Simulation summary

Within r2SCAN+rVV10, In₂Ta₃S₆ [No. 189] is found to have an atomic volume of 20.7 Å3/atom.